At the PBEsol ΔSCF on r²SCAN+rVV10 geometries level, an N atom (in C11H22HfN3; bonded to 2 C and Hf) of reacted HfCp(NMe2)3 (split into C11H22HfN3 (on N and Si) and H (on N)) on pristine (0001) facet of β-phase Si3N4 (surface coverage 0.67 nm⁻²) (remark: its lab check passed, but had no case like this; the surface is metastable, as it has a lower form; other products may be lower) shows a N 1s binding energy (referenced to the vacuum level of the adsorbate-free surface, calibrated to one measured line) of 404.11 eV and a N 1s core-level shift with respect to the substrate line of 1.30 eV.
According to RPBE ΔSCF on r²SCAN+rVV10 geometries, an N atom (in C7H13N2Ti; bonded to 2 C and Ti; accepting an H bond from N) of the adsorbed product of the step N-Ti(C5H5)(NMe2)2* + NH3 → N-Ti(C5H5)(NH2)(NMe2)* + HNMe2 (earlier: TiCp(NMe2)3 binds at N-H and loses NMe2 as HNMe2) on NH-terminated TiN(111) (1 ML of NH on the sites of the next N layer) (surface coverage 1.08 nm⁻²) (remark: its lab check passed, but had no case like this; an idealized termination; the product may have lower forms; the hole is probably overscreened in this small cell) has a N 1s core-level binding energy relative to EF (calibrated against one experimental peak) of 398.40 eV and a N 1s core-level shift with respect to the substrate line of 1.18 eV.
At the HSE06 ΔSCF on r²SCAN+rVV10 geometries level, a surface N atom (bonded to 3 Al, and to Mo of the adsorbate; level with the adsorbate-free surface's top heavy atom) beside reacted MoF6 (split into F4Mo (on Al and N) and 2 × F (on Al)) on bare AlN (10-10) substrate (surface coverage 1.08 nm⁻²) (remark: its lab check passed, but had no case like this; other products may be lower; less sure, as electrons probably drifted into a level that the hole pulls down) shows a N 1s binding energy (referenced to the vacuum level of the adsorbate-free surface, calibrated to one measured line) of 402.32 eV and a N 1s core-level shift with respect to the substrate line of 1.20 eV.
According to PBEsol ΔSCF on r²SCAN+rVV10 geometries, an N atom (bonded to 2 C and Si, and to Mo of the surface) of intact adsorbed SiH3(NEt2) on clean (110) surface of molybdenum (surface coverage 0.89 nm⁻²) (remark: its lab check passed, but had no case like this; at best metastable, as a reacted form is lower) has a N 1s core-level binding energy relative to EF (calibrated against one experimental peak) of 398.83 eV.
At the HSE06 ΔSCF on r²SCAN+rVV10 geometries level, a surface N atom (bonded to 3 Ga, and to Si of the adsorbate; level with the adsorbate-free surface's top heavy atom; one of 2 alike) beside reacted Si2H6 (split into H4Si2 (on N) and 2 × H (on Ga)) on bare GaN (10-10) substrate (surface coverage 1.01 nm⁻²) (remark: its lab check passed, but had no case like this; other products may be lower) shows a N 1s binding energy (referenced to the vacuum level of the adsorbate-free surface, calibrated to one measured line) of 402.44 eV and a N 1s core-level shift with respect to the substrate line of 0.65 eV.
At the PBEsol ΔSCF on r²SCAN+rVV10 geometries level, an N atom (in a molecule with no bond to the surface; bonded to H and 2 C; accepting an H bond from O) of intact adsorbed HNEtMe on amorphous SiO2 with 4.1 OH per nm² (coverage 0.69 per nm²) (remark: its lab check passed, but had no case like this; one small patch, and a learned potential made the glass; the surface is metastable, as it has a lower form; at best metastable, as a reacted form is lower) shows a N 1s binding energy (referenced to the vacuum level of the adsorbate-free surface, calibrated to one measured line) of 405.34 eV.